| Formula | Symmetry | System | Theory | Remark | Lowest principal elastic dipole moment at charge 0 (positive sign: defect expands the lattice) [eV] | Intermediate eigenvalue of the elastic dipole tensor in charge state 0 (positive for lattice expansion) [eV] | Elastic dipole tensor, max. principal value (q = 0, > 0 for expansion) [eV] |
|---|---|---|---|---|---|---|---|
| beta-Ga2O3 | C2/m | Ti on Ga's site, in its lowest form at each charge | DD-r2SCAN | the supercell may bias an open shell's anisotropy; not checked against measurements | 3.8 | 4.3 | 6.2 |